Calculated properties

DFT (PBEsol) gives a neutral Ge antisite on the Si site (Ge_{Si}) (3-fold site) in Si8C7Ge (F-43m) (64-atom cell, from the pure elements) a formation energy E_f of 1.19 eV.

r2SCAN+D3(BJ) gives HgMg2S2Te (P3m1) an electron effective mass m* of 0.14 mₑ.

DFT (PBEsol) predicts that LiRhSe2 (P-3m1) (remark: doubtful) has an electron effective mass m* of 0.25 mₑ.

r2SCAN meta-GGA gives the HfPTe (100) surface (Immm) (10.8 Å film) an ionization potential (IP) of 4.60 eV.

HSEsol gives the (100) surface plane of Au3Al2 intermetallic (Pnma) (6.0 Å film) (remark: doubtful: it includes the strain energy of another functional's geometry) a surface energy σ of 1.27 J/m^2.

rev-vdW-DF2 gives Al substituting for Sn (next to 6 Nb and 6 Sn) in Nb3TiC2Sn2 (P3m1) (1 in 8) a DOS near E_F (about ±0.4 eV) of 0.525 states/eV per atom.

r2SCAN meta-GGA gives the B8 BaO (10-10) surface (9.7 Å film) a surface energy σ of 0.69 J/m^2.

DFT (PBEsol) predicts that Rb substituting for Sr in tetragonal SrHfO3 (I4/mcm) (1 in 8) has a substitution energy E_sub of 4.69 eV.

HSE06 hybrid DFT gives a neutral Pd vacancy (V_{Pd}) in RaPdO3 (radium palladium oxide) (P63mc) (30-atom cell, from the pure elements) (remark: doubtful: it includes the strain energy of another functional's geometry) a formation energy E_f of 6.92 eV.

r2SCAN meta-GGA predicts that the YB2C (010) surface (Pbam) (6.8 Å film) has a DOS near E_F (about ±0.2 eV) of 0.331 states/eV per atom.

r2SCAN+SOC gives shandite-type Pd3Pb2Se2 a DOS near E_F (about ±0.4 eV) of 0.366 states/eV per atom.

rev-vdW-DF2 predicts that HfPt3Se6Te2 (P3m1) has a DOS near E_F (about ±0.4 eV) of 0.284 states/eV per atom.

HSE06 hybrid DFT predicts that the (11-20) surface of BaAuSn (P-6m2) (9.8 Å film) has a theoretical energy band gap of 0.00 eV.

HSE12 predicts that Ti3Hf2C2N3 (Imm2) has a DOS near E_F (about ±0.4 eV) of 0.261 states/eV per atom.

r2SCAN meta-GGA predicts that HfZrO4 (I41/a) has a K_0 of 197 GPa.

r2SCAN meta-GGA gives Mg substituting for Al in Li5AlS4 (P21/m) (1 in 4) a unit-cell edge length a of 6.163 Å, a b-axis length of 7.889 Å, a lattice parameter c of 6.869 Å, an average distance from the dopant site to its 4 nearest neighbors of 2.419 Å and a volume change per atom of 0.317 %.

r2SCAN meta-GGA gives Sn7C (tin carbide) (P-43m) a volume of 29.7 Å3/atom.

r2SCAN meta-GGA gives MgY2CrB (magnesium yttrium chromium boride) (P4/mmm) a transverse wave speed c_T in a polycrystalline solid of 3.156 km/s and a θ_D^el of 370.2 K.

DFT (PBEsol) predicts that N substituting for C (N_{C}) (next to 2 Hf and 4 Zr) in Hf5Zr2C7 (hafnium zirconium carbide) (I4/mmm) (7.14% N) has a DOS near E_F (about ±0.4 eV) of 0.147 states/eV per atom.

HSE06 hybrid DFT gives the (101) surface plane of PtCuGa4 intermetallic (P4/mmm) (13.5 Å film) a theoretical energy band gap of 0.00 eV.

DFT (PBEsol) gives the (100) surface plane of NaNiO2 (sodium nickel oxide) (Pmmn) (5.6 Å film) a total magnetic moment per atom of 0.39 μ_B/atom.

r2SCAN meta-GGA predicts that H substituting for O (H_{O}) (site 1 of 3) in GeGa2O4 (Ama2) (1 in 24) has a substitution energy E_sub of 4.58 eV.

DFT-LDA predicts that the (101) surface plane of Ag2Cu3 intermetallic (I4/mmm) (8.2 Å film) has a DOS near E_F (about ±0.2 eV) of 0.351 states/eV per atom.

optB88-vdW gives HfPt4S4Se6 (Cm) an electron effective mass m* of 0.46 mₑ.

r2SCAN meta-GGA predicts that NbW3Pt2Al6 intermetallic (R3m) has a transverse wave speed c_T in a polycrystalline solid of 3.398 km/s and a θ_D^el of 456.2 K.

r2SCAN meta-GGA gives Zn2WCu12 intermetallic (C2/m) a total magnetic moment per atom of 0.08 μ_B/atom.

r2SCAN meta-GGA gives a neutral Te antisite on the Pd site (Te_{Pd}) in TiPdTe4 (titanium palladium telluride) (P-3m1) (24-atom cell, from the pure elements) (remark: doubtful: it includes the strain energy of another functional's geometry) a formation energy E_f of 2.11 eV.

MS-PBEl predicts that Y6InTe5 (yttrium indium telluride) (C2/m) has a DOS near E_F (about ±0.4 eV) of 0.414 states/eV per atom.

r2SCAN+rVV10 gives W4Cr5 (I4/mmm) a DOS near E_F (about ±0.2 eV) of 0.513 states/eV per atom.

DFT (PBEsol) gives a neutral O vacancy (V_{O}) (next to 1 Ca, 3 O and 3 Rh) in Ca2Rh3AgO8 (calcium rhodium silver oxide) (R3m) (56-atom cell, from the pure elements) a formation energy E_f of 3.04 eV.

DFT (PBEsol) predicts that a neutral Pd vacancy (V_{Pd}) in Cs2PdH2 (cesium palladium hydride) (Pnnm) (30-atom cell) has a theoretical largest energy gap near the Fermi level of 1.977 eV and a theoretical HOMO-LUMO gap of 1.977 eV.

HSEsol+SOC gives Mo substituting for vanadium (Mo_{V}) in NbVP (niobium vanadium phosphide) (P31m) (1 in 9) a DOS near E_F (about ±0.4 eV) of 0.337 states/eV per atom.